DFT results

When NaNbS2 (space group P63/mmc) is calculated with r²SCAN+rVV10, the enthalpy of formation is -1.45 eV atom⁻¹.
When InKTe2 (space group I4/mcm) is calculated with an optimally tuned hybrid with spin-orbit coupling, the theoretical band-gap energy is 1.98 eV.
We ran r²SCAN on SiTa3 (space group I-4) and found that its volume is 16.8 A^3/atom.
We ran HSE06+D3 on AgBiBr2Se (space group C2/m) and found that its theoretical E_g (direct) is 2.23 eV, its theoretical band gap with SOC is 1.53 eV, its mass density is 6.89 g/cm³ and its energy relative to competing phases is 18 meV atom⁻¹.
We ran r²SCAN on BrCr3MnS5 (space group Cm) and found that its volume is 18.9 A^3/atom.
When BaAu(CN)3 (space group P4/nmm) is calculated with r²SCAN, the theoretical E_g (direct) is 2.07 eV.
When Ca4Ga6O13 (space group I-43m) is calculated with r²SCAN, the net spin moment is 0.00 μB per atom.
When Fe5S8Sn (space group R-3m) is calculated with r²SCAN, the volume is 18.4 A^3/atom.
When LaTe2Tl (space group P63/mmc) is calculated with r²SCAN, the volume is 38.5 A^3/atom.
When BiLuSTe2 (space group R3m) is calculated with HSE06, the theoretical band-gap energy is 0.94 eV.
We ran r²SCAN on Li4GeO4 (lithium orthogermanate) (space group P-421c) and found that its net spin moment is 0.00 μB per atom.
When Ba2O10RbTa3 (space group P4/mmm) is calculated with HSE06, the theoretical band-gap energy is 3.40 eV.
When Ca2O6PtRh (space group P21/c) is calculated with r²SCAN (remark: the magnetic order is undecided), the net spin moment is 0.10 μB per atom.
We ran r²SCAN on Al2CaPd3 (space group Imma) (without spin polarization) and found that its volume is 17.7 A^3/atom.
We ran r²SCAN on Ga3Ir3Y2 (space group Im-3m) (without spin polarization) and found that its mass density is 10.36 g/cm³, its cohesive energy is 5.48 eV atom⁻¹ and its density of states at the Fermi level is 0.50 per eV per atom.
We ran PBE on Be3Ti (space group R-3m) and found that its bulk modulus B_0 is 127 GPa.